Calculated properties

## rhombohedral Bi2O6ZnZr (space group R3, no. 146), Zr antisite on the Zn site, in the growth that favours it most
r2SCAN with HSE06 band edges results
remark: further charges may be stable
defect formation energy at the valence band maximum (q = +2): -4.74 eV
defect formation energy at the valence band maximum (q = +1): -1.49 eV
defect formation energy at the valence band maximum (q = 0): 1.55 eV

## Sr6CaZr(BO3)6 (space group R-3), Li on Sr's site, in the growth that favours it most
r2SCAN with HSE06 band edges results
remark: further charges may be stable
defect formation energy at the valence band maximum (q = 0): 1.62 eV
defect formation energy at the valence band maximum (q = -1): 3.26 eV